Calculated properties

[r²SCAN] YAgAu2Ga2 (space group P-3m1): colour CIELAB (L*) = 80, colour CIELAB (a*) = 4, colour CIELAB (b*) = 10, colour CIELAB (C*) = 11
[r²SCAN] ordered Ba0.5Sr2.5Au2 (space group C2/m): colour CIELAB (L*) = 83, colour CIELAB (a*) = -8, colour CIELAB (b*) = 27, colour CIELAB (C*) = 28
[r²SCAN] YMg14Ni (space group Amm2): colour CIELAB (L*) = 92, colour CIELAB (a*) = 1, colour CIELAB (b*) = 0.00, colour CIELAB (C*) = 1
[r²SCAN] Ti3Mn (space group P4/mmm): colour CIELAB (L*) = 78, colour CIELAB (a*) = -1, colour CIELAB (b*) = -2, colour CIELAB (C*) = 3
[r²SCAN] Y2HfN3 (space group I4/mmm): colour CIELAB (L*) = 35, colour CIELAB (a*) = 44, colour CIELAB (b*) = -18, colour CIELAB (C*) = 48
[r²SCAN] Ag3AuIn2 (space group Cmmm): colour CIELAB (L*) = 92, colour CIELAB (a*) = -1, colour CIELAB (b*) = 3, colour CIELAB (C*) = 3
[r²SCAN] MgTiPtZn (space group F-43m): colour CIELAB (L*) = 76, colour CIELAB (a*) = 4, colour CIELAB (b*) = -1, colour CIELAB (C*) = 5
[r²SCAN] Hf4AlP (space group P4/mcc): colour CIELAB (L*) = 77, colour CIELAB (a*) = 0.00, colour CIELAB (b*) = 2, colour CIELAB (C*) = 2
[r²SCAN] CaIrAl4 (space group Pmma): colour CIELAB (L*) = 80, colour CIELAB (a*) = -2, colour CIELAB (b*) = 0.00, colour CIELAB (C*) = 2
[r2SCAN+rVV10] Ca3YSb2 (space group Immm): colour CIELAB (L*) = 65, colour CIELAB (a*) = 0.00, colour CIELAB (b*) = -6, colour CIELAB (C*) = 6
[r²SCAN] Zr8CO3 (space group C2/m): colour CIELAB (L*) = 75, colour CIELAB (a*) = 0.00, colour CIELAB (b*) = 5, colour CIELAB (C*) = 5
[r2SCAN+rVV10] Ca3AuSn3Bi2 (space group P-62m): colour CIELAB (L*) = 77, colour CIELAB (a*) = -4, colour CIELAB (b*) = -7, colour CIELAB (C*) = 8
[r²SCAN] PrMn2Si2 (space group I4/mmm): colour CIELAB (L*) = 76, colour CIELAB (a*) = -5, colour CIELAB (b*) = 3, colour CIELAB (C*) = 6
[r²SCAN] Hf4N3 (space group I4/mmm): colour CIELAB (L*) = 77, colour CIELAB (a*) = 5, colour CIELAB (b*) = 8, colour CIELAB (C*) = 9
[r²SCAN] MgPd2Ga2 (space group P4/mbm): colour CIELAB (L*) = 83, colour CIELAB (a*) = -1, colour CIELAB (b*) = 0.00, colour CIELAB (C*) = 1
[r2SCAN+rVV10] AuGeTe2 (space group Pmm2): colour CIELAB (L*) = 89, colour CIELAB (a*) = 1, colour CIELAB (b*) = 1, colour CIELAB (C*) = 1